DFT results

crystal, case, theory, remark, isotropic ⁹¹Zr hyperfine coupling a [MHz]
monoclinic ZrO2, "N atom occupying an O lattice site paired with a Cl atom occupying an O lattice site (NO–ClO), charge +1, spin 1/2, on the O site with 3 Zr at a mean 2.09 Å and the O site with 3 Zr at a mean 2.09 Å, about C1 symmetry, nucleus: Zr with 5 O at 2.05 to 2.19 Å, 1 N at 2.23 Å and 1 Cl at 2.45 Å, 2.23 Å from the atom with the most spin", DD-PBE0 on HSE06 geometries, this charge is never the stable one; the isotropic part is numerically unsure by about 3 MHz; the isotropic part lacks core polarization, 9.43